DFT results

formula  symmetry  method  result
(NH4)2TiF6  P-3m1  r2SCAN+rVV10  DOS effective mass md* of the conduction band 26 m0; effective conduction band density of states (300 K) 3.3e+21 per cm³; energy offset of the second conduction band from the first 0.00 eV; hole effective mass mh* 14 m0; valence band DOS mass 23 m0; NV (300 K) 2.8e+21 per cm³
Ag₂Mg₂SeO₆  C2/m  DFT (r2SCAN)  DOS effective mass md* of the conduction band 0.55 m0; effective conduction band density of states (300 K) 1e+19 per cm³; energy offset of the second conduction band from the first 2.72 eV; hole effective mass mh* 2.0 m0; valence band DOS mass 2.9 m0; NV (300 K) 1.3e+20 per cm³
MgMnGaO₄  P4₁22  r2SCAN+U  DOS effective mass md* of the conduction band 3.8 m0; effective conduction band density of states (300 K) 1.8e+20 per cm³; energy difference from the first conduction band to the next with the same spin 0.00 eV; hole effective mass mh* 11 m0; valence band DOS mass 15 m0; NV (300 K) 1.4e+21 per cm³
YGaTeO6  P-31c  DFT (r2SCAN)  DOS effective mass md* of the conduction band 0.49 m0; effective conduction band density of states (300 K) 8.6e+18 per cm³; energy offset of the second conduction band from the first 0.81 eV; hole effective mass mh* 6.2 m0; valence band DOS mass 18 m0; NV (300 K) 1.8e+21 per cm³
SrCl2F8  I422  DFT (r2SCAN)  DOS effective mass md* of the conduction band 1.7 m0; effective conduction band density of states (300 K) 5.8e+19 per cm³; energy offset of the second conduction band from the first 0.19 eV; hole effective mass mh* 42 m0; valence band DOS mass 25 m0; NV (300 K) 3.2e+21 per cm³
C₁₄H₁₀N₄O₄  P1̄  r2SCAN+rVV10  DOS effective mass md* of the conduction band 4.6 m0; effective conduction band density of states (300 K) 2.5e+20 per cm³; energy offset of the second conduction band from the first 0.06 eV; hole effective mass mh* 36 m0; valence band DOS mass 23 m0; NV (300 K) 2.7e+21 per cm³
ordered Cs₀.₅Na₀.₅NpCl₄  C2/m  r2SCAN+rVV10  DOS effective mass md* of the conduction band 9.5 m0; effective conduction band density of states (300 K) 7.3e+20 per cm³; energy difference from the first conduction band to the next with the same spin 0.00 eV; spin splitting between the conduction band edges 0.76 eV; hole effective mass mh* 8.3 m0; valence band DOS mass 4.7 m0
CdAlSbS  R3m  r2SCAN+rVV10  DOS effective mass md* of the conduction band 0.17 m0; effective conduction band density of states (300 K) 1.8e+18 per cm³; energy offset of the second conduction band from the first 1.94 eV; hole effective mass mh* 0.44 m0; valence band DOS mass 1.0 m0; NV (300 K) 2.7e+19 per cm³
Rb2Pu3O8(TeO3)2  P-1  DFT (r2SCAN)  DOS effective mass md* of the conduction band 17 m0; effective conduction band density of states (300 K) 1.8e+21 per cm³; energy difference from the first conduction band to the next with the same spin 0.03 eV; spin splitting between the conduction band edges 0.01 eV; hole effective mass mh* 5.1 m0; valence band DOS mass 6.0 m0
C16H20CaO12P2  P-1  r2SCAN+rVV10  DOS effective mass md* of the conduction band 2.3 m0; effective conduction band density of states (300 K) 8.7e+19 per cm³; energy offset of the second conduction band from the first 0.36 eV; hole effective mass mh* 11 m0; valence band DOS mass 8.5 m0; NV (300 K) 6.2e+20 per cm³
Sr₃Ga₁₀TiO₂₀  C2/m  DFT (r2SCAN)  DOS effective mass md* of the conduction band 6.2 m0; effective conduction band density of states (300 K) 3.8e+20 per cm³; energy offset of the second conduction band from the first 0.25 eV; hole effective mass mh* 4.6 m0; valence band DOS mass 9.3 m0; NV (300 K) 7.1e+20 per cm³
MnZrTe₃  P2₁/m  r2SCAN+rVV10  DOS effective mass md* of the conduction band 0.99 m0; effective conduction band density of states (300 K) 2.5e+19 per cm³; energy difference from the first conduction band to the next with the same spin 0.28 eV; hole effective mass mh* 0.96 m0; valence band DOS mass 2.1 m0; NV (300 K) 7.4e+19 per cm³
Na2PtRh2O6  C2/m  DFT (r2SCAN)  DOS effective mass md* of the conduction band 2.2 m0; effective conduction band density of states (300 K) 7.9e+19 per cm³; energy offset of the second conduction band from the first 0.24 eV; hole effective mass mh* 6.3 m0; valence band DOS mass 17 m0; NV (300 K) 1.7e+21 per cm³
RbAg2Be2F7  R32  DFT (r2SCAN)  DOS effective mass md* of the conduction band 0.95 m0; effective conduction band density of states (300 K) 2.3e+19 per cm³; energy offset of the second conduction band from the first 3.91 eV; hole effective mass mh* 31 m0; valence band DOS mass 31 m0; NV (300 K) 4.3e+21 per cm³
Cu₃Nb₂O₈  P1̄  DFT (r2SCAN)  DOS effective mass md* of the conduction band 4.4 m0; effective conduction band density of states (300 K) 2.4e+20 per cm³; energy difference from the first conduction band to the next with the same spin 0.22 eV; hole effective mass mh* 6.5 m0; valence band DOS mass 9.6 m0; NV (300 K) 7.5e+20 per cm³
Mg₄Sb₂O₉  P1̄  DFT (r2SCAN)  DOS effective mass md* of the conduction band 0.43 m0; effective conduction band density of states (300 K) 7.1e+18 per cm³; energy offset of the second conduction band from the first 1.41 eV; hole effective mass mh* 13 m0; valence band DOS mass 12 m0; NV (300 K) 1e+21 per cm³
γ-cesium lead iodide  -  r2SCAN+rVV10  DOS effective mass md* of the conduction band 0.44 m0; effective conduction band density of states (300 K) 7.4e+18 per cm³; energy offset of the second conduction band from the first 0.00 eV; hole effective mass mh* 0.31 m0; valence band DOS mass 0.30 m0; NV (300 K) 4.1e+18 per cm³
Mn15O28  P-1  r2SCAN+U  DOS effective mass md* of the conduction band 2.9 m0; effective conduction band density of states (300 K) 1.2e+20 per cm³; energy difference from the first conduction band to the next with the same spin 0.12 eV; spin splitting between the conduction band edges 0.84 eV; hole effective mass mh* 10 m0; valence band DOS mass 6.4 m0
12R-lead iodide  -  r2SCAN+rVV10  DOS effective mass md* of the conduction band 0.49 m0; effective conduction band density of states (300 K) 8.7e+18 per cm³; energy offset of the second conduction band from the first 0.01 eV; hole effective mass mh* 1.1 m0; valence band DOS mass 1.1 m0; NV (300 K) 2.7e+19 per cm³
Cs₄La₃YO₈  R3̄m  DFT (r2SCAN)  DOS effective mass md* of the conduction band 0.91 m0; effective conduction band density of states (300 K) 2.2e+19 per cm³; energy offset of the second conduction band from the first 0.00 eV; hole effective mass mh* 1.9 m0; valence band DOS mass 4.0 m0; NV (300 K) 2e+20 per cm³
CsDyS₂  P6₃/mmc  r2SCAN+rVV10  DOS effective mass md* of the conduction band 1.2 m0; effective conduction band density of states (300 K) 3.1e+19 per cm³; energy offset of the second conduction band from the first 0.34 eV; hole effective mass mh* 1.2 m0; valence band DOS mass 3.7 m0; NV (300 K) 1.8e+20 per cm³
yttrium(III) telluride  P1̄  r2SCAN+rVV10  DOS effective mass md* of the conduction band 2.0 m0; effective conduction band density of states (300 K) 6.9e+19 per cm³; energy offset of the second conduction band from the first 0.10 eV; hole effective mass mh* 0.50 m0; valence band DOS mass 0.77 m0; NV (300 K) 1.7e+19 per cm³
LiTlPo  P4/nmm  r2SCAN+rVV10  DOS effective mass md* of the conduction band 0.90 m0; effective conduction band density of states (300 K) 2.1e+19 per cm³; energy offset of the second conduction band from the first 0.62 eV; hole effective mass mh* 0.36 m0; valence band DOS mass 1.1 m0; NV (300 K) 3e+19 per cm³
Na₃NpSb₂Se₆  C2/m  r2SCAN+rVV10  DOS effective mass md* of the conduction band 1.6 m0; effective conduction band density of states (300 K) 5e+19 per cm³; energy difference from the first conduction band to the next with the same spin 0.25 eV; hole effective mass mh* 11 m0; valence band DOS mass 7.6 m0; NV (300 K) 5.3e+20 per cm³
TlHF₂  I4/mcm  DFT (r2SCAN)  DOS effective mass md* of the conduction band 0.83 m0; effective conduction band density of states (300 K) 1.9e+19 per cm³; energy offset of the second conduction band from the first 1.31 eV; hole effective mass mh* 1.1 m0; valence band DOS mass 1.2 m0; NV (300 K) 3.2e+19 per cm³
Ba₂MnPuO₆  Fm3̄m  r2SCAN+U  DOS effective mass md* of the conduction band 4.2 m0; effective conduction band density of states (300 K) 2.2e+20 per cm³; energy difference from the first conduction band to the next with the same spin 0.15 eV; spin splitting between the conduction band edges 0.95 eV; hole effective mass mh* 0.57 m0; valence band DOS mass 2.2 m0
C₆H₅N₃O₄  P1̄  r2SCAN+rVV10  DOS effective mass md* of the conduction band 8.8 m0; effective conduction band density of states (300 K) 6.5e+20 per cm³; energy offset of the second conduction band from the first 0.00 eV; hole effective mass mh* 15 m0; valence band DOS mass 9.4 m0; NV (300 K) 7.2e+20 per cm³
Tl4Ni7(PO4)6  Cm  r2SCAN+U  DOS effective mass md* of the conduction band 6.9 m0; effective conduction band density of states (300 K) 4.6e+20 per cm³; energy difference from the first conduction band to the next with the same spin 0.00 eV; hole effective mass mh* 8.2 m0; valence band DOS mass 6.8 m0; NV (300 K) 4.5e+20 per cm³
Sr₆S₅  C2/m  r2SCAN+rVV10  DOS effective mass md* of the conduction band 1.3 m0; effective conduction band density of states (300 K) 3.7e+19 per cm³; energy offset of the second conduction band from the first 0.52 eV; hole effective mass mh* 4.0 m0; valence band DOS mass 8.4 m0; NV (300 K) 6.1e+20 per cm³
RhPSe  Pmn2₁  DFT (r2SCAN)  DOS effective mass md* of the conduction band 0.83 m0; effective conduction band density of states (300 K) 1.9e+19 per cm³; energy offset of the second conduction band from the first 0.00 eV; hole effective mass mh* 0.37 m0; valence band DOS mass 0.59 m0; NV (300 K) 1.1e+19 per cm³
DyPtF7  P21/c  DFT (r2SCAN)  DOS effective mass md* of the conduction band 8.5 m0; effective conduction band density of states (300 K) 6.2e+20 per cm³; energy offset of the second conduction band from the first 0.00 eV; hole effective mass mh* 7.7 m0; valence band DOS mass 13 m0; NV (300 K) 1.2e+21 per cm³
CaMgZnF₆  P3̄1c  DFT (r2SCAN)  DOS effective mass md* of the conduction band 0.57 m0; effective conduction band density of states (300 K) 1.1e+19 per cm³; energy offset of the second conduction band from the first 1.26 eV; hole effective mass mh* 20 m0; valence band DOS mass 21 m0; NV (300 K) 2.4e+21 per cm³